DFT results

| Formula | Space group | System | Functional | Average volume per atom [Å³/atom] |
|---|---|---|---|---|
| Sn2Cu2Ca | #12 | uniaxial strain ε = -1.5% along [001] | LDA | 20 |